DFT results

Crystal & System & Functional & Remark & Result \\
\hline
six-coordinated surface site of ScF$_3$(100) & ligand transfer F* + Al(CH3)3 → CH3* + AlF(CH3)2, which hands CH3 to a top Sc atom (originally bonded to 6 F), surface unit cell of 1.62 nm² & RPBE//r²SCAN+rVV10 & r2SCAN+rVV10 missed its lab check on barriers; a higher saddle may lie on the way; a lower path may exist & forward activation barrier starting from the adsorbed reactant 0.70 eV; transition-state energy relative to the separated reactants 0.29 eV; backward barrier from the adsorbed product state 0.83 eV; overall energy barrier, desorption included (largest energy rise from any state to any later state) 1.10 eV \\
hydroxylated cubic bixbyite In$_2$O$_3$(111) with 3.4 bridging OH groups per nm² & reaction O-H* + O-InMe(dmp)* → (O)2In(dmp)* + CH4 (later ligand exchange; following O-H* + InMe2(dmp) → O-InMe(dmp)* + CH4; the grafted In is bonded to one O and one OH of the surface; dmp = 3-dimethylaminopropyl), surface cell area 1.78 nm² & r²SCAN+rVV10 & this method missed its lab check on barriers; a lower path may exist; may be largely strain & forward reaction barrier, E$_a$,fwd 1.72 eV; reverse barrier from an intermediate 0.73 eV \\
GaN(0001) with F at three quarters of a monolayer relative to the top Ga layer & etch step *GaF + *N + HF(g) + H2O(g) → *GaF-F + *N-H + H2O(g), where F is shared with Ga (HF splitting its H-F bond over GaF and N, with H2O as the proton's relay), initial d(N–Ga) = 1.95, 1.97, 1.98, 1.99 Å at one N site, 1.05 nm² supercell & r²SCAN+rVV10 & not checked against measurements; a barrierless path may exist; a higher saddle may lie on the way; a lower path may exist; other bonds change too; the barrier may be largely the molecule's release from another site; the polar slab has an unscreened field; the saddle covers only a later part of the step & forward activation barrier starting from the adsorbed reactant 2.37 eV; transition-state energy relative to the separated reactants -0.98 eV \\
Si$_{0.5}$Ge$_{0.5}$(100)-(2×1):H (one H per dimer atom) & etch step (*Ge)(*GeH)(*Si)SiH → the surface without it + SiH2(g) (SiH2 leaving, with its neighbour's H), at the Si that starts bonded to H at 1.49, Si at 2.36, Ge at 2.40 and Ge at 2.45 Å, whose 2.40 Å bond breaks, whose 2.36 Å bond breaks, whose 2.45 Å bond breaks, 1.22 nm² cell & RPBE//r²SCAN+rVV10 & r2SCAN+rVV10 missed its lab check on barriers; for the first to leave a perfect terrace; one random arrangement of the alloy; the products lie above the transition state; the saddle covers only part of the step & kinetic barrier 1.17 eV \\
clean (110) facet of GaSb & etch step *GaF + HF(g) → *GaF-F + H (on 1 Sb), where F is shared with Ga (HF splitting its H-F bond; once the site has reacted with 1 HF), 1.58 nm² supercell & r²SCAN+rVV10 & not checked against measurements & E(TS) − E(adsorbed reactants) 0.71 eV; transition-state energy relative to the separated reactants -0.12 eV; back-reaction barrier 0.31 eV \\
α-quartz SiO$_2$ (10-10) slab, vicinal silanol coverage 7.6 nm⁻² & etch step (*O)3Si(OH) + H2O(g) → (*O)2Si(OH)2 + *OH (H2O breaking the Si-O back bond), 1.31 nm² supercell & HSE06-D3(BJ)//r²SCAN+rVV10 with a ωB97M-V cluster correction & r2SCAN+rVV10 missed its lab check on barriers & E(TS) − E(adsorbed reactants) 2.15 eV; transition-state energy relative to the separated reactants 1.54 eV; back-reaction barrier 1.39 eV \\
clean MgO(100) slab & ligand transfer O* + SiF4 → O-SiF3* + F*, which hands F to a top Mg atom (originally bonded to 5 O), surface unit cell of 1.41 nm² & r²SCAN+rVV10 & not checked against measurements; a higher saddle may lie on the way; a lower path may exist; the saddle covers only a later part of the step; the saddle may be that of another motion & forward activation barrier starting from the adsorbed reactant 2.07 eV; transition-state energy relative to the separated reactants 0.13 eV; max_(i<j) (E$_j$ − E$_i$) along the reaction path 2.07 eV \\
clean (-111) face of m-ZrO$_2$ & reaction Zr(NMe2)4 → Zr(NMe2)3* + NMe2* (dissociative adsorption), 1.33 nm² surface cell & RPBE//r²SCAN+rVV10 & r2SCAN+rVV10 missed its lab check on barriers; a higher saddle may lie on the way; a lower path may exist; other bonds change too; the saddle covers only a later part of the step & E(TS) − E(adsorbed reactants) 0.85 eV; transition-state energy relative to the separated reactants 0.85 eV \\
hydroxylated α-Al2O3(0001), with 15.3 bridging OH per nm² & reaction O-H* + O-Al(iBu)2* → (O)2Al(iBu)* + isobutane (later ligand exchange; following O-H* + Al(iBu)3 → O-Al(iBu)2* + isobutane; the grafted Al is bonded to one O and one OH of the surface), 1.37 nm² cell & rev-vdW-DF2//r²SCAN+rVV10 & r2SCAN+rVV10 missed its lab check on barriers & barrier height ΔE‡ 0.73 eV; backward activation energy from the adsorbed product complex 0.87 eV \\
bare (101) face of anatase-phase TiO$_2$ & reaction Ti(OiPr)4 → Ti(OiPr)3* + OiPr* (dissociative adsorption), surface cell area 1.16 nm² & ωB97M-V//r²SCAN+rVV10 & r2SCAN+rVV10 missed its lab check on barriers; a higher saddle may lie on the way; crowded by its periodic images; the saddle covers only a later part of the step & surface reaction barrier from the adsorbed reactant, E$_{act}$ 0.06 eV; transition-state energy relative to the separated reactants -2.66 eV; ΔE‡_overall, largest rise from any state to a subsequent one 0.06 eV \\
clean NiO(100) slab & etch step SF4(g) → F (on 1 Ni) + SF3 (on 2 Ni and 1 O), with the surface's Ni-O parted (SF4 breaking its S-F bond), surface unit cell of 1.38 nm² & HSE06-D3(BJ)//r²SCAN+rVV10 & not checked against measurements; no Hubbard U; the path starts from an adduct; the saddle covers only a later part of the step & forward activation barrier starting from the adsorbed reactant 0.62 eV; transition-state energy relative to the separated reactants -0.21 eV; max_(i<j) (E$_j$ − E$_i$) along the reaction path 0.62 eV \\
GaAs (110) surface, otherwise clean & reaction SiH3* → SiH2* + H* (decomposition of an adsorbed fragment; the group's H moves to a surface Ga atom that is two bonds from its site, and its Si atom bonds to a surface As atom that is three or more bonds from its site) at two bonded surface atoms (Ga-SiH3 and As-H), surface cell area 1.35 nm² & r²SCAN+rVV10 & this method missed its lab check on barriers & forward reaction barrier, E$_a$,fwd 1.05 eV; reverse barrier height E$_b$,rev 0.86 eV \\